Computed values

When a Si substitutional on Hf paired with a Si substitutional on Hf in baddeleyite-type HfO₂ is calculated with HSE06 (remark: some electrons of Si_Hf–Si_Hf(-4) may be the host's own; Si_Hf–Si_Hf(-4) may not be converged; some electrons of Si_Hf(-2) may be the host's own), the association energy (positive if bound) for Si(Hf)′′ + Si(Hf)′′ → (Si(Hf)-Si(Hf))′′′′ is -0.37 eV. We ran HSE06 on B on Si's site next to interstitial F in alpha-quartz SiO2 [P3221] (remark: B_Si–F_i(0) can rearrange into a lower defect; B_Si–F_i can rearrange into a lower defect; F_i can rearrange into a lower defect) and found that its association energy (positive if bound) for neutral pair from neutral constituents is 2.62 eV. We ran r2SCAN on interstitial H next to interstitial H in θ-Al2O3 [C2/m] and found that its association energy (positive if bound) for Hᵢ• + Hᵢ• → (Hᵢ-Hᵢ)•• is -0.44 eV, its association energy (positive if bound) for Hᵢ′ + Hᵢ• → (Hᵢ-Hᵢ)× is 1.42 eV and its association energy (positive if bound) for Hᵢ′ + Hᵢ′ → (Hᵢ-Hᵢ)′′ is -0.10 eV. We ran HSE06 on an Al substitutional on Zr paired with a Ga substitutional on Zr in baddeleyite (ZrO₂) and found that its association energy (positive if bound) for Fermi level in the middle of the gap is 0.11 eV, its association energy (positive if bound) for Fermi level at the conduction band minimum is 0.11 eV and its association energy (positive if bound) for neutral pair from neutral constituents is 1.72 eV.